crystal  system  functional  remark  segregation energy at the most favorable site relative to the corresponding bulk CoSi2 site, negative if segregating [eV]
interstitial F at the Σ9 (221)[1-10] symmetric tilt grain boundary in fluorite CoSi2  0.79 solute atoms per nm²  GGA-PBEsol  not checked against measurements  -1.71